DFT results

[LDA] GeAs2Te4 (space group R-3m), Ti_{Ge} defect, 1 in 4: computed widest band gap in the vicinity of the Fermi level = 0.393 eV, computed occupied-unoccupied gap = 0.000 eV
[r2SCAN] lithium niobate-type magnesium titanium trioxide, Cd_{Ti} defect, 1 in 8: computed widest band gap in the vicinity of the Fermi level = 2.951 eV, computed occupied-unoccupied gap = 0.675 eV; vs expt.: undoped MgTiO3 (geikielite, R-3): band gap 3.7 eV
[DD-r2SCANH] namansilite (NaMnSi2O6): computed widest band gap in the vicinity of the Fermi level = 3.831 eV, computed occupied-unoccupied gap = 3.831 eV, largest atomic spin magnetic moment = 3.783 μ_B
[r2SCAN+rVV10] beta-gallia, Fe_{Ga} defect (6-fold site), 1 in 16: computed widest band gap in the vicinity of the Fermi level = 2.113 eV, computed occupied-unoccupied gap = 2.113 eV; vs expt.: undoped Ga2O3 (C2/m): band gap 4.9 eV (bulk)
[r2SCANh] BaMgTe2O7 (space group Ama2), Na_{Ba} defect, 1 in 4: computed widest band gap in the vicinity of the Fermi level = 3.056 eV, computed occupied-unoccupied gap = 0.315 eV, total spin magnetic moment of the cell = 1 μ_B, largest atomic spin magnetic moment = 0.272 μ_B
[HSEsol] RbGeVCl6 (space group P312) (remark: doubtful): computed widest band gap in the vicinity of the Fermi level = 1.553 eV
[r2SCAN+rVV10] MgPb2S2Se (space group P-3m1): computed widest band gap in the vicinity of the Fermi level = 0.530 eV, computed occupied-unoccupied gap = 0.530 eV
[HSE06] Mg3CdS4 (space group P-43m), Cl substituting for S, 1 in 16: computed widest band gap in the vicinity of the Fermi level = 3.431 eV, computed occupied-unoccupied gap = 0.000 eV
[HSE06+D3(BJ)] Mg2Ga2S5 (space group P-3m1), H_{i}^{0} defect, 36-atom cell: computed widest band gap in the vicinity of the Fermi level = 2.538 eV, computed occupied-unoccupied gap = 0.000 eV
[HSE06] ordered Cd0.75Zn0.25S (space group Cc), V_{S}^{0} defect (site 2 of 4), 32-atom cell: computed widest band gap in the vicinity of the Fermi level = 2.502 eV, computed occupied-unoccupied gap = 2.502 eV
[r2SCAN0] In2AlP3 (space group C2), Ru_{In} defect (site 2 of 3), 1 in 16 (remark: doubtful): computed widest band gap in the vicinity of the Fermi level = 1.509 eV, computed occupied-unoccupied gap = 1.509 eV
[HSE06] Ba8Te4PS15 (space group Cm): computed widest band gap in the vicinity of the Fermi level = 0.889 eV, computed occupied-unoccupied gap = 0.889 eV, largest atomic spin magnetic moment = 0.357 μ_B